Calculated properties

The recoil ejection of MoS from the surface of surface obtained by adding 7.6 S atoms per nm² to bare Mo(100) (kick along the outward normal to the group MoS as a whole with ligands that it shared with its neighbours, which has 9 Mo-Mo, 3 Mo-S and 4 S-Mo bonds to the surface and whose Mo lies 1.25 Å below the highest atom, 0.79 nm² cell at 0 K) was studied in PBEsol on r²SCAN geometries (remark: the same calculation in r2SCAN missed its lab check on differences between elements' cohesive energies), where its energy to remove a neutral MoS fragment to infinity without any relaxation equals 11.14 eV.
An Au-for-Ga substitution (Au_{Ga}) in wurtzite gallium mononitride (space group No. 186) (charge -2, no free-carrier scattering, 1e20 defects/cm³) was studied in r²SCAN + T-matrix and Boltzmann transport (remark: this method missed its lab check on dopants that give free carriers), where its mean inverse phonon lifetime at 1 THz from the defect mass difference alone equals 0.17 ns⁻¹, its mean inverse phonon lifetime at 1.5 THz from the defect mass difference alone equals 1.1 ns⁻¹, its mean inverse phonon lifetime at 2 THz from the defect mass difference alone equals 5.2 ns⁻¹, its mean inverse phonon lifetime at 3 THz from the defect mass difference alone equals 110 ns⁻¹, its mean inverse phonon lifetime at 4 THz from the defect mass difference alone equals 75 ns⁻¹ and its mean inverse phonon lifetime at 6 THz from the defect mass difference alone equals 33 ns⁻¹.
Li diffusion via vacancies in ruthenium monosilicide (space group No. 221) (on Si's site, paired with a vacancy of Si) was studied in r2SCAN (remark: not checked against measurements; activation energies built on it missed their lab check), where its migration energy for three-dimensional diffusion equals 2.28 eV and its highest saddle-point energy for solute jumps, relative to the most stable solute–vacancy pair equals 2.28 eV.
a 4-atom Sn cluster on TiN(111) capped by 1 ML O occupying the N sites of the following layer (unreacted with the surface) was studied in r²SCAN+rVV10 (remark: this method missed its lab check; an idealized termination), where its energy difference between heaped or upright and flat-lying structures (former minus latter) equals 1.29 eV.
GaN (hexagonal, P63mc) with 2.78% Cl occupancy on the N site (1.2×10²¹ cm⁻³) (periodic array of neutral dopants, at the undoped r2SCAN lattice, no spin-orbit coupling) was studied in r2SCAN (remark: not checked against measurements; the Fermi level is uncertain), where its E_F − E_C equals 1.744 eV.
Within DD-PBE0 on r²SCAN geometries, an extra Ga atom in densified amorphous SiO2 (mean over cells' lowest sites) (remark: not checked against measurements; the glass is a bond-switching model) is found to have a (+/3+) defect level above the top of the valence band of 3.41 eV and a (0/+) defect level above the top of the valence band of 7.32 eV.
the aqueous-phase reaction between SiHF3 and S(O)2(OH)(OOH) forming H2SO4 and SiF3(OH) (undissociated molecules at 1 mol/L in pure water, no explicit solvent) was studied in ωB97M-V/C-PCM//B3LYP-D4 (remark: checked against only a few measurements), where its ΔG_rxn at 25 °C equals -461.7 kJ mol⁻¹.
Within DLPNO-CCSD(T)/CBS//B3LYP-D4 plus ωB97M-V/SMD solvation, H2O2 oxidation of the Si–H bond of the Si model cluster SiH(SiH3)2–H in water (1 further explicit water, etchant at 1 mol/L, multistep oxidation) (remark: this method missed its lab check; the change with temperature is unreliable) is found to have a decadic logarithm of the Eyring–Polanyi rate per bond in s⁻¹ at 80 °C with etchant at 1 mol dm⁻³ of -12.3.
Within PBE0-D3(BJ)/SMD//B3LYP-D4, the hydrolysis of the Si–C bond of Si(OH)3-CH3 (a low-k organosilicate cluster model) in aqueous solution (6 further explicit waters, in pure water, dissociative path) (remark: this method missed its lab check) is found to have a Gibbs free energy barrier at 25 °C (largest rise from the reactants or any preceding minimum) of 181.3 kJ mol⁻¹ and a lg(k/s⁻¹) per bond from Eyring theory in pure H2O at 25 °C of -19.0.
Pt in an interstitial position (Pt_{i}) in α-beryllium monoxide was studied in r²SCAN with HSE06 band edges (remark: a lower state may be missing; spin-orbit coupling matters here, and is left out; less sure for a partly filled d or f shell; an unsure finite-size correction; the host's gap may be too narrow), where its (3+/4+) defect level above the top of the valence band equals 2.00 eV, its (3+/4+) defect level below the bottom of the conduction band equals 7.56 eV, its (2+/3+) defect level above the top of the valence band equals 2.27 eV, its (2+/3+) defect level below the bottom of the conduction band equals 7.29 eV, its (+/2+) defect level above the top of the valence band equals 2.77 eV and its (+/2+) defect level below the bottom of the conduction band equals 6.80 eV.
the aqueous cleavage of the Hf-O bond of Hf(OH)3-OTi(OH)3 (a cluster model of doped or mixed HfO2) by H3PO4 (3 further explicit waters, etchant at 1 mol/L, a path on which the metal first binds the new group) was studied in ωB97M-V/C-PCM//B3LYP-D4 (remark: this method missed its lab check; the metal has fewer neighbors than in many solids, so may react far more easily than its film; the metal may hold too few waters; ωB97M-V's barriers on metals are below measured ones; forms with a further bridge, which can be much lower, were left out), where its Gibbs free energy barrier at 25 °C (largest rise from the reactants or any preceding minimum) equals 92.2 kJ mol⁻¹ and its decadic logarithm of the Eyring–Polanyi rate per bond in s⁻¹ at 25 °C with etchant at 1 mol dm⁻³ equals -3.4.
An O atom (bonded to 3 Ga at 1.86 to 1.87 Å) in Ga2O3 in the amorphous phase (defect-free, quenched sample 5) was studied in r2SCAN (remark: such values missed their lab check; a learned potential made the glass), where its nuclear quadrupole coupling constant C_Q of ¹⁷O equals 5.64 MHz and its EFG asymmetry parameter η equals 0.44.
Within r2SCAN, Ge in an interstitial position (Ge_{i}) in calcium difluoride (space group No. 225) (in the lowest form on its migration path) (remark: depends on the cell's size; not checked against measurements) is found to have a defect relaxation volume in charge state +2 at E_F = E_VBM of 23.0 Å3 and an Ω_rel for q = +2 with E_F at the conduction-band minimum of 44.5 Å3.
Within HISS, the F-for-O substitution in amorphous In-Ga oxide with 2 In to every 1 Ga (at an O site originally bonded to Ga at 1.87 Å, Ga at 1.89 Å, In at 2.41 Å, In at 2.47 Å, Fermi level at the conduction band minimum, against ½F2 and ½O2) (remark: a learned potential made the glass; not checked against measurements; one site in one model; includes a lasting rearrangement of the glass) is found to have a formation energy in charge state +1 of 0.01 eV.
the gas-phase protonolysis TS for SiCl4 + CH3CH2OH → SiCl3OCH2CH3 + HCl (singlet path) was studied in ωB97X-D3(BJ), where its interatomic distance R(H-Cl) of the incipient bond equals 1.68 Å and its MBO(H···Cl) for the bond being formed equals 0.40.
The etch step *InF3 + *O + HF(g) + HF(g) → *InF3-F + *O-H + HF(g) (HF splitting its H-F bond over InF3 and O, with a second HF as the proton's relay) on fluorinated bixbyite In2O3(111), with 10.1 F per nm² (at a site with one In that starts bonded to O at 2.09, O at 2.17, O at 2.29, F at 2.11, F at 2.16 and F at 2.24 Å, 1.78 nm² cell) was studied in RPBE//r²SCAN+rVV10 (remark: not checked against measurements; the surface has many forms, and lower ones may exist), where its total adsorption energy of the two co-adsorbed reactants (negative for exothermic adsorption) equals -0.47 eV.
The band of the Mo-Cl stretch of Cl bonded to Mo (mixed with the skeletal bend at Mo bonded to three Cl and two O; one mode per cell) at the reacting site before the step O-MoOCl3* + H2S → O-MoOCl2(SH)* + HCl (earlier: MoOCl4 binds at O-H and loses Cl as HCl) on OH-terminated α-cristobalite SiO2(101) with 4.9 single Si-OH groups per nm² (1.6 nm² cell) was studied in r²SCAN+rVV10 (remark: not checked against measurements; less sure, as it couples to atoms that were held), where its surface-normal component of the infrared intensity per cell equals 0.7 km/mol.
loss of one Cl atom from adsorbed SiCl2 to the surface, forming SiCl* and Cl*, on Si-terminated Mo5Si3(110) was studied in harmonic transition-state theory on rev-vdW-DF2 (remark: this method missed its lab check on barriers), where its decadic logarithm of the forward rate coefficient in s⁻¹ at 200 °C equals 4.4, its decadic logarithm of the forward rate coefficient in s⁻¹ at 300 °C equals 5.8, its decadic logarithm of the forward rate coefficient in s⁻¹ at 400 °C equals 6.8, its log₁₀(k_−1/s⁻¹), reverse step, per site with θ = 1 for each reacting adsorbate, T = 300 °C equals 3.1 and its common logarithm of the reaction probability per molecule striking the surface from the gas at 300 °C equals 0.0.
Within r²SCAN+rVV10 on rev-vdW-DF2 geometries, an ordered monolayer of the phosphonic acid C11H23O3P (R-PO(OH)2 → RPO3H* + ½ H2, R = undec-10-enyl) on unmodified silver (111) (remark: this kind of calculation missed its lab check) is found to have a coverage Γ of lowest E per molecule (tested at 3.47, 3.97 and 4.63) of 3.97 molecules/nm².
Al_Ni at the NiSi2(111) (Si-terminated)/TiN(111) (N-terminated) coincidence interface (substituting for Ni 2.2 Å from the interface plane, one solute atom per 0.88 nm², matched at 7:12 surface cells, rotated by 10.9°, TiN strained by -2.8% and -2.8%) was studied in r2SCAN (remark: not checked against measurements; an idealized interface, with no sites tried inside the TiN), where its impurity segregation energy with respect to a substitutional lattice site in bulk NiSi2 (negative if bound) equals -1.35 eV.
the aqueous-phase reaction Si(OH)3-Si(SiH3)2GeH3 + OH⁻ (Si–Si cleavage, SiGe cluster model) (3 further explicit waters, etchant at 1 mol/L, associative path) was studied in ωB97M-V/C-PCM//B3LYP-D4 (remark: this method missed its lab check), where its Gibbs free energy barrier at 25 °C (largest rise from the reactants or any preceding minimum) equals 51.2 kJ mol⁻¹ and its decadic logarithm of the Eyring–Polanyi rate per bond in s⁻¹ at 25 °C with etchant at 1 mol dm⁻³ equals 3.8.
the AB-type thermal ALD process for Ir on Ir(100) (A = Ir(butadiene)Cp, B = N2H4) (doses: 10 Pa for 2 s then 100 Pa for 10 s, with 5 s purges) was studied in a mean-field microkinetic model on rev-vdW-DF2 (worse than guessing on published processes) (remark: this model missed its lab check; the model has no sink for the precursor's carbon, so any that stays limits growth; no growth of Ir, with solid C favoured; that may be false, as this functional puts deposition too far uphill), where its net growth per cycle of iridium at a deposition temperature of 100 °C equals 0.00 atoms/nm², its net growth per cycle of iridium at a deposition temperature of 200 °C equals 0.00 atoms/nm² and its net growth per cycle of iridium at a deposition temperature of 300 °C equals 0.043 atoms/nm².
Ordered Sb-for-As substitution (1 per 8 As sites) in gallium monoarsenide (space group No. 216) (neutral Ga8As7Sb cell of symmetry F-43m, in tension along [111], other stresses relaxed) was studied in RPBE, where its true axial stress σ_t under 1% tensile strain equals 1.04 GPa, its true axial stress σ_t under 2.5% tensile strain equals 2.54 GPa, its true axial stress σ_t under 5% tensile strain equals 4.81 GPa, its true axial stress σ_t under 7.5% tensile strain equals 6.68 GPa, its true axial stress σ_t under 10% tensile strain equals 8.04 GPa and its true axial stress σ_t under 12.5% tensile strain equals 8.79 GPa.
Within HSE06 on r²SCAN geometries, an O atom (neighbours Ga at 1.86 Å (which has 5 O), Ga at 1.92 Å (3 O), In at 2.21 Å (6 O); 2.36 Å from the defect) at an O vacancy with one H 2.9 Å away (charge -1; as H on metal; the missing O was bonded to 1 In and 2 Ga; the metals nearest to the vacant site are Ga at 1.4 Å, Ga at 1.6 Å, In at 2.2 Å, Ga at 2.8 Å and Ga at 3.5 Å) in a-In–Ga–Zn–O with cation ratio In:Ga:Zn = 2:3:1 (remark: such values missed their lab check; a learned potential made the glass; metals trap two of the electrons, and in HSE06 such forms are almost never as stable as charge +1) is found to have a nuclear quadrupole coupling constant C_Q of ¹⁷O of 7.12 MHz and an EFG asymmetry parameter η of 0.33.